First-principles data

r2SCAN+rVV10 on rescaled rev-vdW-DF2 geometries run on H out-diffusion at the Mo(110) surface, initial state: most stable subsurface site down to 2.15 Å, final state: most stable surface site, 1.8 H atoms nm⁻² finished: overall barrier (without zero-point energy) = 0.02 eV
r2SCAN run on nickel monosilicide (Pnma), W in solid solution, chemical-potential range limited by precipitation of the pure elements or by vacancies forming spontaneously, without other compounds as competing phases (remark: not checked against measurements) finished: equilibrium activation energy of diffusion as an interstitial, from its most stable site (Ni-rich) = 3.72 eV, equilibrium activation energy of diffusion as an interstitial, from its most stable site (Si-rich) = 4.67 eV
PBE0-D3(BJ)/SMD//B3LYP-D4 with no outer waters run on the aqueous conversion of [As(C2O4)(OH)] (trigonal pyramidal, singlet, ligand bound by 2 carboxyl O) to [As(C2O4)(OH)(H2O)] (seesaw, singlet, ligand bound by 2 carboxyl O), balanced by liquid water; ligand, in any protonation state: oxalate (remark: not checked against measurements) finished: standard Gibbs energy change at 25 °C = 10.7 kJ/mol
DD-PBE0 on HSE06 geometries run on monoclinic HfO2 (P21/c), C on O's site next to N on O's site, charge 0, spin 1/2, on the O site with 4 Hf at a mean 2.20 Å and the O site with 3 Hf at a mean 2.08 Å, about C1 symmetry, nucleus: Hf with 6 O at 2.05 to 2.25 Å and 1 N at 2.55 Å, 3.87 Å from the atom with the most spin (remark: this charge is never the stable one; the isotropic part lacks core polarization) finished: isotropic ¹⁷⁷Hf hyperfine coupling a = 11.9 MHz, axial ¹⁷⁷Hf hyperfine coupling b (A∥ = a + 2b) = 1.49 MHz
r2SCAN ΔSCF on HSE06 geometries run on SiO2/GaN (polar faces), Ga atom (bonded to 3 N at 1.85 to 1.87 Å; 2.3 Å from the defect's centre; 1.2 Å into the GaN from the interface at the Ga face (0001) of GaN) at a Ga dangling bond (backed by three N) with added H (charge +2; 1.1 Å into the amorphous SiO2 from the interface at the Ga face (0001) of GaN) in a stack (remark: atoms' shifts narrowly missed their lab check; one small model of the interface; the passivant doesn't stay bonded at the defect; a bond of the stack has broken; the defect has rebonded away from its first site) finished: core-level Ga 2p binding-energy shift (relative to the mean line inside the GaN without the defect) = 1.57 eV
HISS run on H interstitial in low-density amorphous InGaZnO4 (5.24 g/cm³) (remark: a learned potential made the glass; leaves out levels buried in the valence band) finished: standard deviation over sites of the filled Kohn-Sham level of H (charge -1) = 0.25 eV
LDA run on HfO2 (polar orthorhombic, Pca2_1) co-doped with Al on 3.12% and Gd on 3.12% of cation sites, with charge-compensating vacancies on 1.56% of the O sublattice, zero pressure, one Hf30AlGdO63 SQS (remark: not checked against measurements) finished: Hill bulk modulus = 222 GPa, Hill shear modulus = 108 GPa
r2SCAN+rVV10 run on rock salt Al0.83Sc0.17N with Lu on 2.08% of the cation sites, stress-free, one quasi-random Al39Sc8LuN48 cell finished: volume per cation site = 17.82 Å³
ωB97X-D3(BJ) run on the reactant complex of the gas-phase oxidative addition Rh(acac) + SiH2Cl2 → RhH(SiHCl2)(acac), triplet; acac: acetylacetonate finished: Si-H distance (bond that the reaction breaks) = 1.47 Å, Si-H Mayer bond order (bond that the reaction breaks) = 0.96, Rh-Si distance (bond that the reaction forms) = 2.31 Å, Rh-Si Mayer bond order (bond that the reaction forms) = 0.70, Rh-H distance (bond that the reaction forms) = 3.26 Å, Rh-H Mayer bond order (bond that the reaction forms) = 0.00
HSE06 run on zinc-blende Si0.5Ge0.5 (F-43m), interstitial O atom next to a P-on-Ge substitution (O_i–P_Ge), chemically ordered alloy, most stable configuration at every charge state (remark: not checked against measurements) finished: change in formation energy at a hydrostatic volume change of -1.5% (charge +1, Fermi level at the valence band top) = 57 meV, change in formation energy at a hydrostatic volume change of +1.5% (charge +1, Fermi level at the valence band top) = -55 meV, change in formation energy at -2% biaxial strain in the (001) plane in the most favourable orientation (charge +1, Fermi level at the valence band top) = 181 meV, change in formation energy at +2% biaxial strain in the (001) plane in the most favourable orientation (charge +1, Fermi level at the valence band top) = 62 meV, change in formation energy at -1% strain under uniaxial stress along [110] in the most favourable orientation (charge +1, Fermi level at the valence band top) = 49 meV, change in formation energy at +1% strain under uniaxial stress along [110] in the most favourable orientation (charge +1, Fermi level at the valence band top) = -31 meV
HSE06 run on polar Pca2₁ phase of Hf0.5Zr0.5O2 with 6.25 cat.% Ga and compensating vacancies on 1.56% of O sites, zero pressure, one Hf15Zr15Ga2O63 SQS (remark: not checked against measurements) finished: mean optical permittivity = 4.49
rev-vdW-DF2//r2SCAN+rVV10 run on amorphous SiO2 presenting 1.4 free OH per nm², ligand transfer O* + Htfac → O-H* + tfac* (tfac = trifluoroacetylacetonate), which hands tfac to a top Si atom (originally bonded to 4 O), 1.45 nm² supercell (remark: not checked against measurements; one patch of a glass that a learned potential made; the site is in a strained three-membered ring; the surface is metastable, as it has a lower form) finished: adsorption energy before reaction (negative if bound) = -0.53 eV, reaction energy (from the separated reactants to the product, in the surface's lowest form found) = -1.20 eV
LDA run on P42/nmc tetragonal ZrO2, Er on 6.25% of cation sites, compensating O vacancies on 1.56% of O sites, epitaxially strained to the (111) plane of the polar phase at -2% biaxial strain, in its own lowest-energy orientation, single Zr30Er2O63 SQS (remark: not checked against measurements) finished: mean optical permittivity = 5.53
rev-vdW-DF2 run on a 5-atom Mo cluster on bare AlN(10-10), unreacted with the surface (remark: the same calculation in r2SCAN+rVV10 missed its lab check; a larger cell may hold a lower, longer shape) finished: energy of the heaped or upright form less the flat-lying form = 0.94 eV
RPBE//rev-vdW-DF2 run on reaction cyclo[CH2CH2CH2CHCHCH]* → chd* + H* on Ru/Si-terminated CsCl-type RuSi(110), chd: 1,3-cyclohexadiene finished: activation barrier from the adsorbed reactant = 0.91 eV
PBE0-D3(BJ) run on gas-phase reaction B(NMe2)(OiPr)2 → B(OiPr)2 + NMe2 (remark: not checked against measurements) finished: bond dissociation enthalpy at 298 K = 454.0 kJ/mol, reaction entropy at 298 K and 1 bar = 208 J/(mol K)
r2SCAN+rVV10//rev-vdW-DF2 run on CHOH adsorbed on Rh(211) precovered with 1.7 hfac per nm², 1.78 nm² cell, hfac: hexafluoroacetylacetonate (remark: the same calculation in rev-vdW-DF2 missed its lab check on clean surfaces; the search may have missed a lower arrangement of the layer; the slab's lower magnetic state isn't used) finished: formation energy (against CH4(g), H2O(g) and H2(g)) = 0.89 eV
optB88-vdW//rev-vdW-DF2 run on elementary step MoH2(ads) + H(ads) → MoH(ads) + H2(ads) on the Si-terminated (110) surface of Mo3Si (remark: this method puts whole depositions too far uphill) finished: reaction energy (each species adsorbed separately) = -0.06 eV
CCSD(T)//ωB97X-D3(BJ) run on electron attachment to an isolated Si(SiH3)F molecule with dissociation into neutral SiF and the SiH3⁻ anion (remark: not checked against measurements) finished: thermochemical threshold energy at 0 K = 1.02 eV
r2SCAN-D4//PBE0-D3(BJ) run on gas-phase reaction Mo(OEt)6 → Mo(OH)(OEt)5 + C2H4 (remark: not checked against measurements) finished: activation enthalpy at 298 K (one step) = 239.1 kJ/mol
r2SCAN on r2SCAN+rVV10 geometries run on Ru(0001) with 1 ML of H in fcc sites, surface Ru atom (bonded to 2 H and 9 Ru, and to C of the adsorbate; 0.2 Å above the adsorbate-free surface's top heavy atom) beside reacted CF2 (turned into CHF2 (with H from the slab, on Ru)), areal coverage of 0.99 per square nanometer (remark: other products may be lower) finished: Bader charge of Ru (ground state) = 0.23 e, Bader charge of Ru (with the core hole, counting its charge) = -0.10 e
rev-vdW-DF2 run on benzene adsorbed on bare Co(0001), molecular adsorbate, areal density 1.19 nm⁻² (remark: the same calculation in r2SCAN+rVV10 missed its lab check) finished: adsorption energy (negative if bound) = -1.56 eV
PBEsol run on H-covered 3C-SiC(001)-2×1, band of the bend of SiH bonded to two C and Si (the higher in wavenumber of 2 such; one mode per cell) at the reacting site after the step CH3(g) + H* → CH4(g) (at a surface Si atom), 1.5 nm² surface cell (remark: not checked against measurements; the product may have lower forms; less sure, as it couples to atoms that were held) finished: infrared intensity (per cell, field normal to the surface) = 0.0 km/mol
ωB97M-V//ωB97X-D3(BJ) run on gas-phase ion-pair formation e⁻ + SiEt(NMe2)3 → Si(NMe2)3⁺ + C2H5⁻ + e⁻ (remark: not checked against measurements) finished: thermochemical threshold energy at 0 K = 8.86 eV
r2SCAN+rVV10 run on HfCp(NMe2)3 adsorbed on bare Ti(0001), molecular adsorbate, areal density 0.84 nm⁻² (remark: the slab's magnetism is unchecked; the slab's magnetism is probably much exaggerated; at best metastable, as a reacted form is lower in r2SCAN+rVV10) finished: shortest bond from adsorbate C to surface Ti = 2.08 Å, largest change in Hf-C bond length on adsorption = 0.158 Å, largest change in C-C bond length on adsorption = 0.137 Å, largest change in C-H bond length on adsorption = 0.024 Å
PBEsol + non-self-consistent spin-orbit coupling on rescaled r2SCAN geometries run on WC (P-6m2), free-standing 0.73 nm thick (11-20) film, 5 atomic layers, 300 K, current along [0001] (remark: not checked against measurements; functionals differ widely on its moments) finished: ballistic conductance per width (Fermi level shifted by -0.2 eV) = 4.11 G₀/nm, ballistic conductance per width (Fermi level shifted by -0.1 eV) = 4.28 G₀/nm, ballistic conductance per width (Fermi level shifted by +0.1 eV) = 6.50 G₀/nm, ballistic conductance per width (Fermi level shifted by +0.2 eV) = 6.69 G₀/nm
HSE06 on r2SCAN+rVV10 geometries run on antipolar orthorhombic (Pbca) ZrO2 with Gd on 12.5% of the cation sites, Ti on 6.25% of the cation sites and compensating vacancies on 3.12% of the O sites, stress-free, one quasi-random Zr26Gd4Ti2O62 cell (remark: not checked against measurements; the polar phase is strongly distorted) finished: energy relative to the polar Pca21 phase = 2.6 meV per formula unit
ωB97M-V//r2SCAN+rVV10 run on amorphous HfF4, reaction Hf* + F* + SiCl4(g) → HfCl* + SiFCl3(g) at a top Hf atom (originally bonded to 6 F), 1.39 nm² cell (remark: not checked against measurements; one site of one small amorphous model) finished: reaction energy of the ligand's uptake = -0.35 eV
harmonic transition-state theory on optB88-vdW//rev-vdW-DF2 run on step in which surface-bound Al(N(CH3)2)2 and TiCl4 react to leave Al(N(CH3)2)2Cl and TiCl3 bound to the aluminum-terminated (110) face of gamma-TiAl (remark: the same calculation in rev-vdW-DF2 missed its lab check on barriers; the program warned about an electronic state; close to its periodic image, so may depend on the cell's size) finished: log10 of the backward rate constant in s⁻¹ (300 °C, per site at unit coverages) = 10.3
rev-vdW-DF2 run on C6H6* → c-[CCHCHCHCHCH]* + H* step on the Ir(211) slab (remark: not checked against measurements) finished: reaction energy (each species adsorbed separately) = 0.11 eV
r2SCAN with HSE06 band edges run on hexagonal La2O3 (P-3m1), interstitial Ru (remark: a lower state may be missing; such peaks were too low in GaN) finished: emission peak if radiative (hole capture at charge +1) = 2.02 eV
r2SCAN-D4//ωB97X-D3(BJ) run on dissociative ionization of gas-phase SiFBr2I by electron impact to give SiFBrI⁺ + Br + 2e⁻ (remark: not checked against measurements) finished: thermochemical threshold energy at 0 K = 11.61 eV